1. amorphous InGaZnO4, Zn atom (bonded to 4 O; 3.87 Å from the defect) at an O vacancy holding one H (charge -1; as H on metal; the missing O was bonded to 1 In and 2 Ga; nearest metals Ga at 1.5 Å, Zn at 1.6 Å, Zn at 2.3 Å, Ga at 2.5 Å and Ga at 3.0 Å): LAK on r2SCAN geometries (remark: such values missed their lab check; a learned potential made the glass; metals trap two of the electrons, and in HSE06 such forms are almost never as stable as charge +1; the sign means little, as η is near 1) ⁶⁷Zn C_Q 20.1 MHz
2. a-In–Ga–Zn–O with cation ratio In:Ga:Zn = 1:1:2, Zn atom (bonded to 4 O at 1.91 to 2.08 Å), defect-free, quenched sample 1: r2SCAN with semicore states (remark: such values missed their lab check; a learned potential made the glass) ⁶⁷Zn C_Q 21.1 MHz